Computed values

VPt6Be in Fm-3m by DFT-r2SCAN -> magnetic moment 0.1 Bohr magnetons per atom
CeMo2Fe10 in Immm, no. 71 by DFT-r2SCAN -> largest atom-resolved magnetic moment 2.94 μB, spontaneous magnetization 1.47 T, magnitude of the spin polarisation P at the Fermi energy 28 %
Li3Ta3Se4S2 in R3m by PBEsol, harmonic -> PBEsol frequency of the lowest zone-center optical mode (imaginary given as negative) 35 cm⁻¹, PBEsol maximum zone-center phonon frequency without the nonanalytic term 425 cm⁻¹, lowest cell-doubling zone-boundary phonon frequency from PBEsol (imaginary frequencies given as negative) 19 cm⁻¹, most negative imaginary-mode wavenumber calculated with the PBEsol functional (0 if none) 0 cm⁻¹, maximum phonon frequency (PBEsol) 432 cm⁻¹, ⟨ωph⟩ from PBEsol 218 cm⁻¹
Mn2OCl2 in I-4m2 by r2SCAN+U+rVV10 -> volume per atom 20 Å³ per atom
VReCl6 in P-31m by r2SCAN+U+rVV10 -> magnetic moment 0.0 Bohr magnetons per atom
CaGdCoO4 in I4mm, no. 107 by DFT-r2SCAN -> heat of formation -2.7 eV atom⁻¹
Sr3Sm2Zr4F28 in Cm, no. 8 by PBE0 (remark: 4f moments left out) -> magnetic moment 0.0 Bohr magnetons per atom
CoBe4Ga in F-43m, no. 216 by DFT-r2SCAN -> volume per atom 9 Å³ per atom
K4ScCr2F12 in Fdd2 by r2SCANh -> calculated smallest valence-to-conduction band separation at the same k-point 2.81 eV, density 3.13 g/cm³
V2CrB6 in P6/mmm, no. 191, spin-paired calculation by DFT-r2SCAN -> G 238 GPa, modulus of elasticity 564 GPa
KMnScF6 in P4/nmm, no. 129 by r2SCAN+U (remark: the magnetic order is undecided) -> largest atom-resolved magnetic moment 4.21 μB, spontaneous magnetization 0.42 T, lowest energy among non-FM spin configurations, referenced to FM 0.0 meV per magnetic atom
Ru2As in Pnma, no. 62, compare: mixture by LDA against the same mixture -> energy above the competing phase assemblage in the local-density approximation 133 meV/atom
Mn8Al9Si7 in P4mm, no. 99 by DFT-r2SCAN -> heat of formation -0.3 eV atom⁻¹
Li2SrPb in Fm-3m, no. 225 by DFT-r2SCAN -> volume per atom 24 Å³ per atom
Mn3Co3NiSn in Pmm2 by DFT-PBE -> largest atom-resolved magnetic moment 3.29 μB, spontaneous magnetization 1.59 T, magnitude of the spin polarisation P at the Fermi energy 83 %, lowest energy among non-FM spin configurations, referenced to FM 82 meV per magnetic atom
Na2ZnSiTe4 in Pc, no. 7 by HSEsol -> calculated band gap 2.6 eV